First-principles data

crystal & space group & case & method & result \\
\hline
In3AlP3As & Amm2 & -1.2% biaxial strain in the (010) plane & CHGNet 0.3.0 (machine-learned potential) & energy relative to the unstrained cell 0.822 meV/atom; mean in-plane stress, positive in tension -0.432 GPa \\
ZrSnO4 & I-4m2 & +2.4% biaxial strain in the (001) plane & r2SCAN meta-GGA & energy relative to the unstrained cell 12.20 meV/atom; mean in-plane stress, positive in tension 5.861 GPa \\
Cu$_2$AlBSe$_4$ & I$\bar{4}$ & under uniaxial strain of +3% in the [001] direction & r2SCAN meta-GGA & energy relative to the unstrained cell 3.940 meV/atom; uniaxial stress, positive in tension 2.267 GPa \\
MgZnO2 & P4/nmm & -1.5% uniaxial strain along [100] & rigid-ion Morse (force field) & energy relative to the unstrained cell 1.833 meV/atom; uniaxial stress, positive in tension -4.261 GPa \\
CdSbO$_2$F & P2$_1$/m & under biaxial strain of +1% in the (100) plane, other dimensions fixed & r²SCAN+D3(BJ) & energy relative to the unstrained cell 1.867 meV/atom; mean in-plane stress, positive in tension 1.911 GPa \\
carbon & Fd$\bar{3}$m & shear strain of +3% between the [110] and [001] directions & r2SCAN meta-GGA & energy relative to the unstrained cell 9.310 meV/atom; shear stress 17.57 GPa \\
Tl$_2$H$_2$I$_3$Br & Fmm2 & under biaxial strain of +1% in the (001) plane, other dimensions fixed & DFT (PBEsol) & energy relative to the unstrained cell 0.667 meV/atom; mean in-plane stress, positive in tension 0.339 GPa \\
TiAl3-type VPd$_3$ & - & shear strain of +3% between the [100] and [001] directions & MEAM (force field) & energy relative to the unstrained cell 4.086 meV/atom; shear stress 3.015 GPa \\